Calculated properties

r²SCAN run on monoclinic Ru₂CuAl₆ (C2/m, monoclinic), +2.4% uniaxial strain along [100] finished: volume = 13.9 Å³ per atom
rev-vdW-DF2 run on rhombohedral LaH₂I (R3̄m, rhombohedral) finished: energy of formation = -1.11 eV per atom
PET-OMat-S (machine-learned potential) run on tetragonal V₂RhNi (P4/mmm, tetragonal) finished: volume = 12.9 Å³ per atom
PBEsol run on orthorhombic ordered K₀.₅Na₀.₅TaO₃ (Amm2, orthorhombic), +3% biaxial strain in the (100) plane finished: longest distance from K to its first shell of neighbours = 3.030 Å, strain normal to the (100) plane = -1.474 %
PBEsol run on monoclinic MnIn₂S₂Se₂ (C2, monoclinic), spins parallel finished: lattice constant a = 7.909 Å, lattice constant b = 11.26 Å, lattice constant c = 5.596 Å, density = 4.714 g/cm³, mean distance to the nearest neighbour = 2.442 Å
r²SCAN+D3(BJ) run on C6H16O4P2 (P-1), at 8 GPa (remark: doubtful: the cell isn't fully relaxed) finished: hole mass (harmonic mean over directions) = 1.440 m_e
BLYP run on tetragonal LaMn₂Si₂C (P4/mmm, tetragonal), spins ferromagnetic finished: density of states within about 0.4 eV of the Fermi level = 0.773 states/eV per atom, spin polarisation near the Fermi level = -8.46 %, largest spin moment on one atom = 0.317 μB
MACE-MPA-0 (machine-learned potential) run on hexagonal Mn₃CrCoGe₃ (P6₃22, hexagonal) finished: lowest optical phonon at the zone centre (negative if imaginary) = 82.44 cm⁻¹
r²SCAN+D3(BJ)-ATM run on orthorhombic ordered Mo₀.₇₅W₀.₂₅S₂ (Imm2, orthorhombic) (remark: doubtful) finished: mean electron mass = 0.63 electron masses
r²SCAN run on Pb3Si13 (R3m), at 4 GPa finished: density of states within about 0.4 eV of the Fermi level = 0.132 states/eV per atom
mBJ run on monoclinic HAlTeO₅ (C2/c, monoclinic) finished: calculated smallest direct gap = 4.108 eV
PBEsol run on orthorhombic ordered In₀.₂₅Al₀.₇₅As (Fmmm, orthorhombic) finished: density of states within about 0.4 eV of the Fermi level = 0.426 states/eV per atom
r²SCAN run on tetragonal Sc₄CoCu₃ (P4/mmm, tetragonal) finished: net moment = 0.07 μB per atom
PBEsol run on RuNi3Ag3Al (R3m) finished: energy of formation = 0.19 eV per atom
HSEsol run on orthorhombic PbMgS₂ (Pmmn, orthorhombic), on the lattice of BaMgS2 finished: calculated band gap = 2.00 eV
PBEsol run on YGaCl6 (Fm-3m) finished: bulk modulus = 45 GPa